With r2SCAN molecular dynamics, we obtain for the recoil ejection of O from the surface of Si0.5Ge0.5(100)-(2×1):H, one H per dimer atom, with an added O areal density of 3.3 nm⁻² (kick along the outward normal to the O atom, which has 2 O-Si bonds to the surface and lies 1.36 Å below the highest atom, 1.22 nm² cell at 0 K, one trajectory after a recoil of 12.35 eV) a restoring force on the oxygen atom at t = 4.53 fs of 5.26 eV/Å, a restoring force on the oxygen atom at t = 9.65 fs of 5.96 eV/Å, a restoring force on the oxygen atom at t = 14.75 fs of 4.34 eV/Å, a restoring force on the oxygen atom at t = 22.11 fs of 2.48 eV/Å, a restoring force on the oxygen atom at t = 30.63 fs of 2.50 eV/Å and a restoring force on the oxygen atom at t = 42.92 fs of 1.43 eV/Å. With r2SCAN molecular dynamics, we obtain for the recoil ejection of O from the surface of initially bare Al(111), then modified (added O: 14.5 per nm²) (kick along the outward normal to the O atom, which has 3 O-Al bonds to the surface and is outermost, 0.83 nm² cell at 0 K, one trajectory after a recoil of 11.43 eV) a restoring force on the oxygen atom at t = 56.41 fs of 0.24 eV/Å.